Formula & Case & Method & Remark & Initial-state O 1s binding-energy shift (relative to its element's mean in the defect-free film) [eV] & Initial-state O 1s binding-energy shift (relative to the same atom without the defect) [eV] \\
\hline
amorphous InGaZnO$_4$ & O atom (bonded to 1 In, 1 Ga and 2 Zn; 2.72 Å from the defect) at interstitial H (charge -1; as a hydroxyl; nearest metals Zn at 2.3 Å, Zn at 2.5 Å, Zn at 2.6 Å, In at 2.7 Å and Ga at 3.3 Å) & r2SCAN meta-GGA & not checked against measurements; a learned potential made the glass; it may ionize in a larger cell; metals trap two of the electrons, and in HSE06 such forms are almost never as stable as charge +1; without the cell's charged background, about 0.2 eV higher per unit of positive charge; with the core hole its sign may differ & 0.13 & 0.30 \\